Simulation summary

According to HSE, tetragonal Sc4Ti2MgZnN2 [I4/mmm, #139] (remark: doubtful: the cell and its end members may not have kept one structure) has an energy relative to the composition-weighted average of Sc2TiZnN and Sc2TiMgN in their P4/mmm forms of 9.503 meV/atom.